First-principles data

According to DFT-PBE, TiNbAlC in P63mc (remark: without LO-TO splitting) has a top zone-centre optical mode of 637 cm⁻¹.